Calculated properties

- a single Zn adatom on bare β-Mo2N(001): transition-state theory on RPBE with rev-vdW-DF2's prefactor (remark: the same calculation in r2SCAN+rVV10 missed its lab check on barriers) hopping rate per path in the second easiest direction at 25 °C 160000 s⁻¹, hopping rate per path in the second easiest direction at 100 °C 6.8e+06 s⁻¹, hopping rate per path in the second easiest direction at 250 °C 4.8e+08 s⁻¹, hopping rate per path in the second easiest direction at 400 °C 5.1e+09 s⁻¹
- single Ge adatom on the clean (0001) surface of α-quartz SiO2, reconstructed into siloxane bridges: transition-state theory on r²SCAN+rVV10 (remark: this method missed its lab check on barriers; the search for paths was incomplete; a saddle lies slightly off the traced path; the prefactor is assumed, and may be tenfold off) hopping rate per path in the second easiest direction at 25 °C 1.6e+09 s⁻¹, hopping rate per path in the second easiest direction at 100 °C 7.1e+09 s⁻¹, hopping rate per path in the second easiest direction at 250 °C 3.9e+10 s⁻¹, hopping rate per path in the second easiest direction at 400 °C 9.9e+10 s⁻¹
- single Sb atom adsorbed on Rh(110): transition-state theory on PBEsol (remark: the same calculation in r2SCAN+rVV10 missed its lab check on barriers) hopping rate per path in the second easiest direction at 25 °C 2.5e-14 s⁻¹, hopping rate per path in the second easiest direction at 100 °C 4e-09 s⁻¹, hopping rate per path in the second easiest direction at 250 °C 0.0033 s⁻¹, hopping rate per path in the second easiest direction at 400 °C 6.4 s⁻¹
- isolated Ge adatom on the bare RuAl(110) surface: transition-state theory on rev-vdW-DF2 (remark: the same calculation in r2SCAN+rVV10 missed its lab check on barriers) hopping rate per path in the second easiest direction at 25 °C 0.00056 s⁻¹, hopping rate per path in the second easiest direction at 100 °C 0.97 s⁻¹, hopping rate per path in the second easiest direction at 250 °C 4800 s⁻¹, hopping rate per path in the second easiest direction at 400 °C 540000 s⁻¹
- a single In adatom on Ru(10-10): transition-state theory on PBEsol (remark: the same calculation in r2SCAN+rVV10 missed its lab check on barriers) hopping rate per path in the second easiest direction at 25 °C 0.025 s⁻¹, hopping rate per path in the second easiest direction at 100 °C 16 s⁻¹, hopping rate per path in the second easiest direction at 250 °C 24000 s⁻¹, hopping rate per path in the second easiest direction at 400 °C 1.4e+06 s⁻¹
- a single Fe adatom on bare GaN(10-10): transition-state theory on r²SCAN+rVV10 (remark: this method missed its lab check on barriers; a lower site may have been missed; the adatom is metastable, as it's lower once it enters or rearranges the surface) hopping rate per path in the second easiest direction at 25 °C 2.6e-12 s⁻¹, hopping rate per path in the second easiest direction at 100 °C 2e-07 s⁻¹, hopping rate per path in the second easiest direction at 250 °C 0.078 s⁻¹, hopping rate per path in the second easiest direction at 400 °C 98 s⁻¹
- isolated Zn adatom on the bare InP(110) surface: transition-state theory on r²SCAN+rVV10 (remark: this method missed its lab check on barriers; the adatom is metastable, as it's lower once it enters or rearranges the surface) hopping rate per path in the second easiest direction at 25 °C 0.0098 s⁻¹, hopping rate per path in the second easiest direction at 100 °C 14 s⁻¹, hopping rate per path in the second easiest direction at 250 °C 51000 s⁻¹, hopping rate per path in the second easiest direction at 400 °C 5e+06 s⁻¹